DFT results

[DFT-r2SCAN] ordered Hf0.25Ti0.75O2 [Cmmm], under biaxial strain of +3% in the (100) plane, other dimensions fixed: mean nearest-neighbour (NN) spacing = 1.999 Å, shortest bond length from Ti to its first coordination sphere = 1.967 Å, maximum distance from Ti to its first-shell neighbors = 2.098 Å
[DFT-PBEsol] Al5InN6 [P3m1], 10 GPa (remark: without LO-TO splitting): highest Γ-point phonon frequency = 883 cm⁻¹
[DFT-PBEsol] GaSbTe3, nanosheet: E_f = -0.1 eV atom⁻¹
[DFT-PBEsol] Al2HfO6Sr [I-42m]: a-axis lattice constant = 5.186 Å, cell length c = 7.478 Å, ρ = 6.870 g/cm³, mean nearest-neighbour (NN) spacing = 1.975 Å